Calculated properties

At the ωB97M-V/SMD//B3LYP-D4 with no outer waters level, aqueous [Ti(H3SiO4)2(OH)3(H2O)]⁻ (octahedral, singlet, ligand bound by 2 O, protonated at O ×6; ligand, in any protonation state: silicate) shows a lowest Wiberg bond order from Ti to the ligand's O of 0.56, a maximum Wiberg bond index between Ti and ligand O of 0.68, a WBI_min(Ti–OH) of 0.71, a max Wiberg BO for Ti–hydroxo bonds of 0.86 and a Ti–O(H2O) WBI of 0.24.